Computed values

Q: What does r2SCAN+U+rVV10 give for Cs3K3MnCl8 (R-3m, #166)?
A: The hole eff. mass (ab plane) is 28 m_e.